Simulation summary

At the DFT (PBEsol) level, Bi_Cd in Yb2CdS4 [I41/amd] (sublattice concentration 1/4) shows an energy of substitution of 0.09 eV. According to PET-OMat-S (machine-learned potential), Sr substituting for Ba in Ruddlesden-Popper Ba2SnO4 [I4/mmm] (1 in 10) has an energy of substitution of -0.04 eV. At the DFT (r2SCAN) level, Se_N in TiZrCN [R3m] (sublattice concentration 1/7) shows an energy of substitution of 3.57 eV. At the DFT (PBEsol) level, Ge substituting for C (site 1 of 6) in Nb2WSi3C6 [P3m1] (1 in 24) shows an energy of substitution of 3.10 eV. According to DFT (PBEsol), Mn_W (site 1 of 3) in W2N3 [Cm] (sublattice concentration 1/12) has an energy of substitution of 1.46 eV. According to BEEF-vdW, Ge_Sn (site 3 of 3) in Mg6Sn5Bi [C2/m] (sublattice concentration 1/10) (remark: doubtful: it includes the strain energy of another functional's geometry) has an energy of substitution of 0.20 eV. At the DFT (r2SCAN) level, Pb substituting for Al in Nb2AlC MAX phase [P63/mmc] (1 in 8) shows an energy of substitution of 1.24 eV. At the hybrid DFT (HSE06) level, Sb_Bi in Zr6CuBi2 [P31m] (sublattice concentration 1/6) shows an energy of substitution of -0.93 eV. According to PET-OMat-S (machine-learned potential), W_Ti (7-fold site) in Ti5Se4 [I4/m] (sublattice concentration 1/15) has an energy of substitution of 2.06 eV. According to r2SCAN+SOC, Bi_Pb (site 2 of 2) in RbNaPb2As2 [P3m1] (sublattice concentration 1/8) (remark: doubtful) has an energy of substitution of 0.66 eV. According to DFT (r2SCAN), Sr_Sc in ScCuZrSe4 [Imma] (sublattice concentration 1/4) has an energy of substitution of 1.34 eV. According to DFT-LDA, P_Sb (site 2 of 3) in BiSb3Se4Te2 [P1] (sublattice concentration 1/9) (remark: doubtful: it includes the strain energy of another functional's geometry) has an energy of substitution of 0.72 eV. At the DFT (r2SCAN) level, Si_As in Al4N2PAs [P3m1] (sublattice concentration 1/4) shows an energy of substitution of 1.53 eV. According to DFT (PBEsol), N substituting for O (6-fold site) in tetragonal SrTiO3 [I4/mcm] (1 in 24) has an energy of substitution of 5.31 eV. At the r2SCAN-L level, Li_Zn (site 3 of 3) in Sc4AuZn3 [P4/mmm] (sublattice concentration 1/12) (remark: doubtful: it includes the strain energy of another functional's geometry) shows an energy of substitution of 0.85 eV. According to DFT (r2SCAN), Mn_Co in SrCo2C2 [I4/mmm] (sublattice concentration 1/10) has an energy of substitution of -0.16 eV. At the DFT (PBEsol) level, Tl_In (5-fold site) in CaAu2In2 [P-1] (sublattice concentration 1/12) shows an energy of substitution of 0.49 eV. According to hybrid DFT (HSE06), In_Sn in K2TaSnO6 [Fm-3m] (sublattice concentration 1/4) has an energy of substitution of 3.10 eV. According to MACE-MPA-0 (machine-learned potential), S_N in Zr2InN [P63/mmc] (sublattice concentration 1/8) has an energy of substitution of 1.41 eV. At the PET-OMat-S+D3(BJ) (machine-learned potential) level, Li_Cd in Mg2CdZn2O5 [I-4m2] (sublattice concentration 1/5) shows an energy of substitution of -0.82 eV. At the r2SCAN+SOC level, La_Sc in Sc2PBi [R-3m] (sublattice concentration 1/14) shows an energy of substitution of 0.02 eV. At the DFT (PBEsol) level, Cd_Au (site 2 of 2) in MgAu6Ag [P-6m2] (sublattice concentration 1/18) (remark: doubtful) shows an energy of substitution of -0.11 eV. At the MS0 level, P_S (2-fold site) in a sheet of Sn2S3 (sublattice concentration 1/18) (remark: doubtful: it includes the strain energy of another functional's geometry) shows an energy of substitution of 1.78 eV. At the DFT (PBEsol) level, Ba_La in Rb2AcLaSe4 [P2/m] (sublattice concentration 1/4) shows an energy of substitution of 2.08 eV.